First-principles data

| compound | symmetry | case | method | remark | result |
|---|---|---|---|---|---|
| L12 TaCo3 | Pm-3m | - | r²SCAN | - | density of states within about 0.4 eV of the Fermi level 0.803 states/eV per atom |
| 1T-SiTe2 | - | Nb incorporated on the Si sublattice, sublattice concentration 1/18 | optB88-vdW | doubtful | density of states within about 0.4 eV of the Fermi level 0.472 states/eV per atom |
| Ta2S | P4/nmm | - | rev-vdW-DF2 | - | density of states within about 0.4 eV of the Fermi level 0.514 states/eV per atom |
| RuO2 | P42/mnm | As incorporated on the Ru sublattice, sublattice concentration 1/8 | GGA-PBEsol | - | density of states within about 0.4 eV of the Fermi level 0.609 states/eV per atom |
| TiCoAl | P63/mmc | Ga incorporated on the Al sublattice (site 1 of 2), sublattice concentration 1/12 | r2SCAN+rVV10 | doubtful: the average over energy may be far from the value at the Fermi level itself, and can even change the other way | density of states within about 0.4 eV of the Fermi level 0.334 states/eV per atom |
| Zn2Sn2BiAsSb2 | P1 | - | optB86b-vdW | - | density of states within about 0.4 eV of the Fermi level 0.078 states/eV per atom |
| NbIr8 | I4/mmm | neutral missing Ir atom (next to 10 Ir and 2 Nb), 27 atoms/cell | HSEsol | - | density of states within about 0.4 eV of the Fermi level 0.718 states/eV per atom |
| Ru3Cu8 | C2/m | Mn incorporated on the Ru sublattice (next to 11 Cu and 1 Ru), sublattice concentration 1/9 | r²SCAN | - | density of states within about 0.4 eV of the Fermi level 0.760 states/eV per atom; spin polarisation near the Fermi level 5.92 %; net spin moment of the cell 5.754 μB; largest spin moment on one atom 3.913 μB |
| Zr4AlN2 | Cmcm | P incorporated on the N sublattice, x_P = 12.5% | r2SCAN+D3(BJ) | - | density of states within about 0.4 eV of the Fermi level 0.398 states/eV per atom |
| V4GaC3 | P63/mmc | - | r2SCAN+rVV10 | - | density of states within about 0.4 eV of the Fermi level 0.406 states/eV per atom |
| Hf6NiGa2 | P-62m | - | LAK | - | density of states within about 0.4 eV of the Fermi level 0.830 states/eV per atom |
| ScTa5Nb10C8 | Cm | pair in the far arrangement | r2SCAN-L | - | density of states within about 0.4 eV of the Fermi level 0.479 states/eV per atom |
| YNbN2 | Pnma | neutral missing Nb atom, 32 atoms/cell | HSE | - | density of states within about 0.4 eV of the Fermi level 0.202 states/eV per atom |
| Sc5Ga2Si | Fmmm | Nb incorporated on the Sc sublattice (11-fold site), sublattice concentration 1/20 | HISS | - | density of states within about 0.4 eV of the Fermi level 0.559 states/eV per atom |
| Ti2ZnN MAX phase | - | Al incorporated on the Zn sublattice, sublattice concentration 1/8 | GGA-PBEsol | - | density of states within about 0.4 eV of the Fermi level 0.516 states/eV per atom |
| RuInPb | Imma | - | r2SCAN+SOC | - | density of states within about 0.4 eV of the Fermi level 0.665 states/eV per atom |
| Ag2MnGeTe4 | I-42m | neutral antisite Te on the Mn sublattice, 32 atoms/cell | GGA-PBEsol | - | density of states within about 0.4 eV of the Fermi level 0.334 states/eV per atom; spin polarisation near the Fermi level 4.80 %; net spin moment of the cell 12.81 μB; largest spin moment on one atom 3.992 μB |
| La2GaAl5 | Amm2 | - | r²SCAN | - | density of states within about 0.4 eV of the Fermi level 0.304 states/eV per atom |
| Y2Pt4ZnGa3 | C222 | Ge incorporated on the Ga sublattice (8-fold site), sublattice concentration 1/9 | GGA-PBEsol | - | density of states within about 0.4 eV of the Fermi level 0.488 states/eV per atom |
| Ta5NbMo6 | Immm | neutral antisite Nb on the Ta sublattice (site 2 of 3), 24 atoms/cell | HSE | - | density of states within about 0.4 eV of the Fermi level 0.643 states/eV per atom |
| Co6CuAg | Pmm2 | - | HSE12 | - | density of states within about 0.4 eV of the Fermi level 0.265 states/eV per atom; spin polarisation near the Fermi level -12.78 %; largest spin moment on one atom 2.390 μB |
| TiW7 | P4/mmm | vanadium incorporated on the Ti sublattice, sublattice concentration 1/4 | GAM | - | density of states within about 0.4 eV of the Fermi level 0.405 states/eV per atom |
| ScAlGe | P4/nmm | Ta incorporated on the Sc sublattice, sublattice concentration 1/8 | HSE | - | density of states within about 0.4 eV of the Fermi level 0.351 states/eV per atom |
| Pd5AgZn4 | P4/mmm | - | GGA-PBEsol | - | density of states within about 0.4 eV of the Fermi level 0.256 states/eV per atom |